Relaxed structures from a DFT study of an O vacancy near the interface of HfO2 on Ge(001)

They can include metastable forms and reference structures, such as a clean host or a free molecule. Learned potentials proposed many of the starting structures, and made any amorphous part.

A periodic cell (Ge176H8Hf74O171), relaxed in HSE06:
429
Lattice="11.3521 11.3521 0 -11.3521 11.3521 0 -0.0988 -0.4446 27.7928" pbc="T T T"
Ge -0.275 8.828 0.415
Ge -0.292 20.183 0.421
Ge 0.409 2.472 0.491
Ge -3.15 5.547 0.507
Ge -5.455 7.975 0.487
Ge 5.881 7.971 0.493
Ge 0.417 13.827 0.493
Ge -3.178 16.891 0.533
Ge -8.65 11.41 0.594
Ge 2.709 11.409 0.592
Ge 3.327 5.036 0.671
Ge -2.594 11.352 0.656
Ge 8.742 11.366 0.657
Ge -6.224 14.618 0.667
Ge 5.142 14.615 0.67
Ge 3.347 16.384 0.685
Ge -1.505 7.056 1.662
Ge -4.251 9.812 1.715
Ge 7.092 9.813 1.714
Ge -1.518 18.405 1.667
Ge 1.315 9.924 1.939
Ge -7.127 12.743 1.933
Ge 4.23 12.743 1.933
Ge 1.31 21.271 1.94
Ge -1.246 1.413 2.046
Ge 1.499 4.102 1.961
Ge 4.24 6.92 1.957
Ge -1.242 12.766 2.041
Ge -4.395 15.475 2.05
Ge 1.506 15.456 1.964
Ge 6.978 15.485 2.032
Ge 4.257 18.274 1.956
Ge -0.042 5.626 3.149
Ge -0.044 16.977 3.147
Ge -2.846 8.432 3.242
Ge -5.666 11.241 3.203
Ge 5.683 11.239 3.207
Ge -2.856 19.785 3.245
Ge 2.791 19.782 3.247
Ge -2.829 2.769 3.347
Ge 2.785 8.433 3.25
Ge -2.831 14.115 3.345
Ge -5.676 5.616 3.467
Ge 5.659 5.617 3.472
Ge -11.33 11.273 3.495
Ge 0.026 11.277 3.49
Ge -8.542 14.039 3.46
Ge 2.814 14.037 3.459
Ge 1.376 18.343 4.65
Ge -1.421 4.25 4.705
Ge 1.373 6.995 4.655
Ge -1.46 9.82 4.747
Ge -7.106 9.854 4.668
Ge 4.241 9.854 4.671
Ge -4.246 12.626 4.688
Ge 7.104 12.629 4.688
Ge -1.423 15.597 4.7
Ge -4.24 7.07 4.77
Ge 7.103 7.069 4.773
Ge -7.118 15.504 4.809
Ge 4.242 15.503 4.801
Ge -1.467 21.168 4.754
Ge -9.927 12.677 4.9
Ge 1.427 12.676 4.898
Ge 2.787 5.603 6.129
Ge -0.017 8.398 6.125
Ge -5.652 14.063 6.135
Ge 5.698 14.064 6.138
Ge 2.791 16.949 6.123
Ge -0.013 19.744 6.122
Ge -0.032 2.809 6.183
Ge -2.828 5.639 6.172
Ge -5.699 8.467 6.151
Ge 5.647 8.468 6.155
Ge -8.473 11.232 6.206
Ge 2.876 11.233 6.211
Ge -2.859 11.252 6.153
Ge 8.486 11.257 6.159
Ge -0.032 14.157 6.179
Ge -2.83 16.987 6.166
Ge -4.257 4.168 7.543
Ge -7.145 7.02 7.534
Ge 4.205 7.023 7.543
Ge -4.256 15.518 7.542
Ge -1.457 1.35 7.567
Ge 1.41 4.215 7.591
Ge -1.412 7.033 7.608
Ge -9.948 9.803 7.553
Ge 1.401 9.804 7.56
Ge -4.266 9.865 7.581
Ge 7.075 9.867 7.587
Ge -7.052 12.681 7.597
Ge -1.456 12.698 7.565
Ge 4.295 12.68 7.602
Ge 1.411 15.559 7.587
Ge -1.41 18.373 7.603
Ge -0.017 -0.102 8.945
Ge -5.72 5.584 8.934
Ge 5.636 5.584 8.936
Ge -2.844 2.791 8.998
Ge 2.853 2.774 8.97
Ge -0.002 5.616 9.019
Ge -8.554 8.4 8.997
Ge 2.794 8.404 9.009
Ge -2.836 8.472 9.014
Ge 8.527 8.476 8.999
Ge -0.025 11.246 8.955
Ge -5.65 11.262 9.019
Ge 5.691 11.267 9.033
Ge -2.842 14.136 8.997
Ge 2.848 14.123 8.98
Ge 0.004 16.956 9.019
Ge 1.412 1.328 10.315
Ge -4.3 7.014 10.326
Ge 7.069 7.016 10.311
Ge 1.403 12.672 10.329
Ge -1.383 4.177 10.416
Ge 4.238 4.207 10.433
Ge -7.115 9.831 10.358
Ge 4.224 9.834 10.381
Ge -4.239 12.707 10.414
Ge 7.117 12.707 10.416
Ge -1.382 15.516 10.422
Ge 4.232 15.56 10.434
Ge 1.369 7.031 10.48
Ge -1.408 9.878 10.483
Ge 9.948 9.881 10.465
Ge 1.37 18.38 10.469
Ge -2.831 5.669 11.729
Ge -8.543 11.259 11.72
Ge -2.819 17.024 11.724
Ge 0.03 2.688 11.792
Ge -5.746 8.372 11.761
Ge 5.641 8.386 11.75
Ge 2.791 11.268 11.759
Ge 0.031 14.029 11.819
Ge -5.675 14.104 11.816
Ge 5.676 14.111 11.809
Ge 2.751 5.574 11.882
Ge -2.791 11.369 11.887
Ge 8.602 11.399 11.875
Ge 2.749 16.931 11.881
Ge 0.027 19.84 11.947
Ge -0.005 8.461 11.972
Ge 7.06 9.926 13.045
Ge -4.079 4.091 13.111
Ge -4.328 9.902 13.067
Ge -7.205 12.716 13.149
Ge -4.073 15.447 13.104
Ge 4.205 6.988 13.231
Ge 4.158 12.723 13.161
Ge 1.325 4.135 13.289
Ge -7.196 7.004 13.268
Ge -1.469 6.998 13.338
Ge 1.461 9.927 13.345
Ge -9.956 10.046 13.305
Ge 1.325 15.494 13.3
Ge -1.44 18.366 13.304
Ge -1.216 1.296 13.399
Ge -1.326 12.701 13.414
Ge -5.464 5.649 14.287
Ge -5.439 17 14.297
Ge -5.894 11.151 14.428
Ge 5.505 11.171 14.42
Ge -2.244 3.242 14.541
Ge -0.56 5.073 14.506
Ge -3.177 8.364 14.541
Ge 8.201 8.364 14.505
Ge -0.544 16.461 14.523
Ge 3.186 8.74 14.627
Ge -8.293 8.776 14.617
Ge -2.255 14.659 14.586
Ge 2.616 2.538 14.681
O -4.586 7.216 14.695
O 6.801 7.213 14.701
Ge 2.606 13.887 14.686
Ge 0.246 11.436 14.915
Ge -11.146 11.361 15.11
O -7.048 10.006 15.221
O 4.38 10.005 15.215
O 1.513 1.349 15.539
O 1.461 12.69 15.521
H -5.071 11.793 15.565
H 6.314 11.828 15.554
H -0.109 5.341 15.93
H -0.11 16.744 15.95
O -5.51 5.205 16
O -5.471 16.556 16.007
O -7.811 14.221 16.111
O 3.493 14.195 16.137
O -2.698 3.03 16.246
O 2.629 8.437 16.235
O -3.388 8.816 16.245
O 8.049 8.817 16.223
O 2.498 19.791 16.235
O -0.475 10.778 16.344
O -2.696 14.379 16.275
O 3.02 5.634 16.367
O 2.948 16.973 16.382
O -2.904 5.949 16.667
O -2.877 17.297 16.722
Hf -4.801 7.117 16.844
Hf 6.613 7.106 16.845
O 0.045 7.889 17.007
O -6.43 8.076 17.146
O -0.112 19.291 17.103
O 5.016 8.094 17.183
O -7.057 11.886 17.319
O 4.288 11.88 17.33
Hf -3.881 4.178 17.436
Hf 1.832 6.888 17.428
Hf 3.982 4.397 17.548
Hf -7.349 9.808 17.531
O -9.332 10.644 17.533
O 2.063 10.643 17.51
O -3.287 11.836 17.524
O 7.986 11.908 17.538
O -5.578 14.378 17.509
O 5.741 14.401 17.501
Hf -3.86 15.534 17.48
Hf 1.788 18.215 17.454
Hf 4.007 9.795 17.555
Hf 3.949 15.742 17.561
Hf -8.947 12.685 17.669
Hf 2.387 12.652 17.715
O 0.247 5.623 17.926
O 10.036 10.885 17.942
Hf -5.17 12.448 17.947
Hf 0.246 9.691 18.033
Hf 6.136 12.479 17.979
O 0.207 17.02 17.973
O 2.209 3.328 18.109
Hf 8.189 9.863 18.081
O 2.17 14.68 18.124
Hf 0.295 20.996 18.124
Hf -1.534 6.685 18.163
Hf -3.199 9.802 18.166
O -5.292 10.273 18.197
O 6.103 10.292 18.222
Hf -1.579 18.147 18.291
O -5.553 5.631 18.351
O 5.846 5.634 18.355
Hf -1.64 1.523 18.5
O -3.81 7.719 18.523
O 7.657 7.717 18.519
O 0.515 1.25 18.572
O 0.461 12.552 18.578
Hf -1.646 12.882 18.558
O -1.526 8.599 18.732
O -3.058 5.264 18.946
O 2.787 5.659 18.901
O 1.908 8.325 18.871
O -1.525 10.876 18.924
O 2.785 17.036 18.905
O -0.925 3.441 18.96
O -3.333 14.071 18.981
O 8.013 14.093 18.956
O -0.922 14.816 18.991
O -3.042 16.61 18.998
O 1.782 19.633 18.977
O -1.523 20.096 19.081
Hf 0.879 4.239 19.28
Hf 0.869 15.606 19.305
O -7.463 9.829 19.549
O 3.978 9.892 19.571
O -8.477 12.46 19.733
O -5.633 12.315 19.841
O 2.854 12.472 19.75
Hf -4.602 6.432 19.916
O 5.718 12.341 19.876
O -7.115 15.114 19.874
O 4.214 15.107 19.866
Hf -4.575 17.791 19.937
O 0.657 10.209 20.02
O 7.855 10.335 20.047
O -3.659 10.166 20.138
O 0.386 21.59 20.091
O -1.149 6.137 20.178
O -1.149 17.499 20.225
Hf -2.341 4.014 20.441
O -1.339 1.145 20.471
O -5.422 8.151 20.521
O 6.03 8.191 20.523
Hf -5.669 10.225 20.533
Hf 5.789 10.257 20.536
Hf -2.308 15.375 20.489
Hf 1.01 0.853 20.61
O -1.321 12.743 20.635
Hf 2.439 9.111 20.733
Hf 0.974 12.183 20.659
O 1.228 2.849 20.82
Hf -8.934 9.039 20.809
O 1.225 14.209 20.838
Hf 3.382 5.432 20.851
Hf -6.936 13.436 20.889
Hf 4.391 13.437 20.909
Hf 3.389 16.767 20.863
O 1.21 5.418 21
Hf 9.632 10.241 20.992
Hf -1.865 10.446 21.023
O 1.233 16.776 21.02
O -3.543 5.41 21.318
O 3.353 7.359 21.325
O -3.529 16.784 21.35
O 3.326 18.686 21.398
O -6.003 5.776 21.469
O 5.356 5.797 21.456
O -0.928 3.778 21.859
Hf -0.379 6.77 21.916
O -1.816 8.604 21.905
O -9.348 10.805 21.949
O -0.909 15.29 21.943
O -3.313 2.979 22.026
O -7.177 9.535 22.022
O 4.2 9.556 22.014
O 2.024 10.833 21.988
Hf -0.385 18.062 21.991
O -1.837 19.864 21.982
O 0.903 8.325 22.112
O -3.302 14.378 22.07
O 0.859 19.671 22.142
O -5.932 11.652 22.207
O 5.447 11.662 22.223
O -0.43 11.231 22.341
Hf -6.174 7.743 22.417
Hf 5.172 7.774 22.4
O 10.885 11.198 22.389
O 8.38 11.435 22.397
O -3 11.517 22.389
O 3.004 4.37 22.518
O -8.15 13.08 22.455
O 3.21 13.085 22.496
O -6.028 14.492 22.497
O 5.328 14.487 22.499
O 3.041 15.714 22.531
Hf 0.973 3.871 22.617
Hf 1.019 15.231 22.635
Hf -1.701 1.781 22.725
Hf -4.586 4.471 22.764
O -4.597 9.189 22.756
O 6.77 9.198 22.758
Hf -1.689 13.225 22.776
Hf -4.599 15.849 22.78
O -1.826 6.439 23.326
Hf -7.717 11.218 23.275
Hf 3.665 11.21 23.289
O 0.34 2.029 23.394
O -4.589 6.671 23.374
O 6.755 6.684 23.391
Hf 0.613 9.878 23.432
O 0.339 13.419 23.423
O -1.812 17.764 23.425
O 0.595 5.697 23.503
O 0.677 17.069 23.53
Hf 0.588 21.225 23.48
Hf -2.963 8.196 23.655
Hf 8.368 8.176 23.718
Hf -4.576 11.134 23.749
Hf 6.817 11.145 23.739
Hf 3.86 14.542 23.99
Hf -7.522 14.551 23.958
O -6.745 7.484 24.34
O 4.6 7.489 24.32
O -8.912 9.855 24.284
O 2.445 9.858 24.286
O -1.803 3.402 24.403
O -1.012 9.061 24.423
O -1.843 14.743 24.448
O -1.018 20.407 24.47
O -6.366 10.428 24.609
O 5 10.412 24.622
O -2.031 12.326 24.636
O 9.309 12.337 24.627
O 1.849 3.686 24.655
O -3.962 4.532 24.72
O 6.741 12.965 24.742
O 1.884 15.037 24.676
O -4.006 15.897 24.741
O 4.849 4.72 24.768
O -4.615 12.935 24.768
O 4.894 16.067 24.781
O -3.366 9.889 24.894
O 7.976 9.88 24.929
O -8.258 12.746 24.894
O 3.12 12.747 24.93
Hf -1.972 5.374 25.039
O -11.053 11.197 25.148
O 0.31 11.197 25.126
Hf -2.017 16.704 25.12
Hf 1.12 1.718 25.236
Hf -5.266 6.293 25.291
Hf 6.051 6.286 25.296
Hf 1.145 13.061 25.253
Hf 1.445 5.724 25.431
O -3.219 6.993 25.448
Hf 1.451 17.072 25.462
O -3.256 18.338 25.5
Hf -7.682 8.86 25.564
Hf 3.676 8.867 25.555
Hf -1.617 10.617 25.588
Hf 9.714 10.635 25.607
Hf 8.267 13.799 25.624
O 2.179 7.516 25.658
Hf -3.093 13.741 25.67
O 2.18 18.873 25.692
O -0.356 5.743 26.142
O -0.355 17.068 26.163
O -6.11 7.815 26.65
O -0.167 2.455 26.66
O 5.219 7.797 26.654
O -0.155 13.809 26.661
O -2.714 4.131 26.937
O 2.569 4.961 26.921
H 0.304 8.021 26.897
O 2.598 16.311 26.932
H 0.278 19.371 26.9
O -2.84 11.926 26.996
O 8.509 11.936 26.995
H -5.848 13.783 27.047
H 5.502 13.78 27.044
O -2.742 15.461 26.965
O -7.976 9.949 27.231
O 3.374 9.939 27.233
O -4.637 6.073 27.609
O -1.49 9.761 27.581
O 9.852 9.769 27.595
O -9.781 12.236 27.596
O 1.574 12.232 27.591
O -4.667 17.407 27.632
